First-principles data

compound, case, theory, remark, oxygen-17 quadrupolar coupling C_Q [MHz]
a-InGaZnO4 at a low density of 5.53 g/cm³, "O atom (bonded to 2 Ga and 2 Zn at 1.84 to 2.47 Å), pristine, quenched model 3", LAK on r2SCAN geometries, such values missed their lab check; a learned potential made the glass, -3.91